Calculated properties

[HSE06 hybrid DFT] Nb2VMo (F-43m), neutral V-on-Nb antisite (next to 4 Mo and 4 Nb), 32-atom cell: near-Fermi-level density of states (DOS, window half-width ≈ 0.4 eV) = 0.983 states/eV per atom
[r2SCAN meta-GGA] Mg5Ni (P-62m, hexagonal), tin-for-magnesium substitution (next to 10 Mg and 2 Ni), 1/30 substitution: near-Fermi-level density of states (DOS, window half-width ≈ 0.4 eV) = 0.389 states/eV per atom
[r2SCAN meta-GGA] Ti2GeN (R-3m, rhombohedral), neutral vacancy on the titanium sublattice, 28-site supercell: near-Fermi-level density of states (DOS, window half-width ≈ 0.4 eV) = 0.560 states/eV per atom
[r2SCAN+rVV10] Ge2Si5C5Sn2 (R3m, rhombohedral), indium-for-germanium substitution (site 2 of 2), 1/6 substitution: near-Fermi-level density of states (DOS, window half-width ≈ 0.4 eV) = 0.154 states/eV per atom
[DFT (PBEsol)] ScNbPd14 (P4/mmm, tetragonal), cadmium-for-palladium substitution (site 2 of 5), 1/28 substitution: near-Fermi-level density of states (DOS, window half-width ≈ 0.4 eV) = 0.943 states/eV per atom
[HISS+SOC] Sr2Zn6Sn3 (P31m, trigonal), neutral vacancy on the tin sublattice, 33-site supercell: near-Fermi-level density of states (DOS, window half-width ≈ 0.4 eV) = 0.235 states/eV per atom
[HISS] Al (I4/mmm, tetragonal), substitutional ruthenium atom, 6.25% Ru-doped: near-Fermi-level density of states (DOS, window half-width ≈ 0.4 eV) = 0.363 states/eV per atom
[HSE03] Ni7SiAl8 (Cmmm), middle pair: near-Fermi-level density of states (DOS, window half-width ≈ 0.4 eV) = 0.245 states/eV per atom
[HSE06 hybrid DFT] Rh2Cu (P-3m1, trigonal): near-Fermi-level density of states (DOS, window half-width ≈ 0.4 eV) = 0.816 states/eV per atom
[r2SCAN meta-GGA] Ge10SiC (Cm, monoclinic), neutral vacancy on the germanium sublattice (site 2 of 10), 36-site supercell (remark: doubtful: the average over energy may be far from the value at the Fermi level itself, and can even change the other way): near-Fermi-level density of states (DOS, window half-width ≈ 0.4 eV) = 0.150 states/eV per atom
[WC] NiAl2O4 (I41/amd, tetragonal), gold-for-nickel substitution, 1/4 substitution: near-Fermi-level density of states (DOS, window half-width ≈ 0.4 eV) = 0.393 states/eV per atom, DOS spin polarization near EF = -78.91 %, total spin moment per cell = 6.887 μB, maximum site-projected spin moment = 1.704 μB
[HSE06 hybrid DFT] Cu6NbWTe8 (P-4m2, tetragonal), neutral antisite niobium on the tellurium sublattice (next to 3 Cu and 1 Nb), 32-site supercell: near-Fermi-level density of states (DOS, window half-width ≈ 0.4 eV) = 0.371 states/eV per atom
[DFT-LDA] La4Se3S (Pm-3m): near-Fermi-level density of states (DOS, window half-width ≈ 0.4 eV) = 0.590 states/eV per atom
[SCAN] Ti6Pb2O (P-3m1, trigonal): near-Fermi-level density of states (DOS, window half-width ≈ 0.4 eV) = 0.948 states/eV per atom
[DFT-LDA] Ba2AlTe4 (P21/m, monoclinic), iodine-for-tellurium substitution (site 1 of 3), 1/16 substitution (remark: doubtful): near-Fermi-level density of states (DOS, window half-width ≈ 0.4 eV) = 0.123 states/eV per atom
[DFT-LDA] Sr5Au2Ga (Fmmm, orthorhombic), mercury-for-gallium substitution, 1/4 substitution: near-Fermi-level density of states (DOS, window half-width ≈ 0.4 eV) = 0.792 states/eV per atom